First-principles data

[DFT-r2SCAN] B2 PdAl, Cd incorporated on the Pd sublattice (CdPd), 1-in-16 replacement: mean density of states in a window of roughly ±0.4 eV centred on EF = 0.304 states/eV per atom
[DFT-PBEsol] Ba2HgAsP (#36): ΔEf = -0.91 eV atom⁻¹
[vdW-DF2] AgSnCrSe3 (#63), (010) face, thickness t = 14.4 Å: calculated E_gap = 0.00 eV
[HSE06+D3(BJ)] Zr3Se4Te2 (#12): calculated E_gap = 0.29 eV
[MS-B86bl] ordered Zr0.25Ti0.75PtPd2 (#139) (remark: doubtful: the average over energy may be far from the value at the Fermi level itself, and can even change the other way): mean density of states in a window of roughly ±0.4 eV centred on EF = 0.496 states/eV per atom
[HSE03] BeZn3S2Se2 (#160), (11-20) face, thickness t = 5.7 Å: calculated E_gap = 3.07 eV
[DFT-HSE06] Hf2PdH2 (#139): mean density of states in a window of roughly ±0.4 eV centred on EF = 0.503 states/eV per atom
[DFT-PBEsol] In6P2AsSb3 (#25), neutral missing In atom (VIn) (site 2 of 6), relative to the pure elements, supercell of 24 atoms: formation enthalpy = 2.46 eV
[vdW-DF] CaScCu2Ga2 (P-3m1), (11-20) surface, 6.4 Å film: mean density of states in a window of roughly ±0.2 eV centred on EF = 0.849 states/eV per atom
[DFT-HSE06] FeCr2Se4 (#12): largest local magnetic moment (spin contribution) = 3.570 μ_B [measured: ordered moment 3.4 μB (monoclinic, for Fe, neutron diffraction)]
[DFT-r2SCAN] W4MoSi10 (C2/m): mean density of states in a window of roughly ±0.4 eV centred on EF = 0.097 states/eV per atom
[DSH] Bi3AsS6 (Cmc21), Sb substituting for Bi (site 1 of 2), 16.7% Sb (remark: doubtful: the cells may differ in a second way, such as a distortion that only some of them made, so their differences needn't come from the stated change): calculated largest gap near EF = 2.013 eV, calculated energy of the lowest unoccupied state relative to the highest occupied state = 2.013 eV
[DFT-PBEsol] Ru3Ir (#44), (100) face, thickness t = 6.8 Å: surface energy per unit area = 3.82 J/m²
[r2SCAN+SOC] Cu3Au-type PdCu3, Mo incorporated on the Pd sublattice (MoPd), 1-in-8 replacement (remark: doubtful: it includes the strain energy of another functional's geometry): substitution energy E_sub = 2.39 eV
[DFT-PBEsol] Ta3Nb2Mo2P7 (#156), neutral missing Mo atom (VMo) (site 1 of 2), 42-site supercell: mean density of states in a window of roughly ±0.4 eV centred on EF = 0.360 states/eV per atom
[DFT-r2SCAN] Ag4Cu (#129): average volume per atom = 16.2 A^3/atom
[HISS] AgCu6 (#71), (100) face, thickness t = 6.6 Å (remark: doubtful): mean density of states in a window of roughly ±0.2 eV centred on EF = 0.195 states/eV per atom
[DFT-r2SCAN] MnCu2Zn6 (#12), (010) face, thickness t = 5.7 Å (remark: not the ground state): mean density of states in a window of roughly ±0.2 eV centred on EF = 0.393 states/eV per atom, DOS spin polarization near EF = -17.91 %, largest local magnetic moment (spin contribution) = 4.165 μ_B
[DFT-PBEsol] CrAsTe (#29): me* = 0.35 m_e
[DFT-HSE06] Fe2Pt4Ni3 (#12), (100) face, thickness t = 7.8 Å: electron work function = 4.33 eV
[DFT-PBEsol] Zr2Pt2GaBi (#122), (110) face, thickness t = 6.7 Å: electron work function = 4.05 eV
[DFT-r2SCAN] Sc4S3 (#65), Te incorporated on the S sublattice (TeS) (site 1 of 2), 1-in-12 replacement: substitution energy E_sub = 2.38 eV
[BEEF-vdW] TaCoGe (#216), Ir incorporated on the Co sublattice (IrCo), 1-in-8 replacement: substitution energy E_sub = -0.05 eV
[DFT-r2SCAN] SrLaTi2O6 (I-42m), neutral La-on-Sr antisite, 40-atom cell, from the pure elements: formation enthalpy = -0.12 eV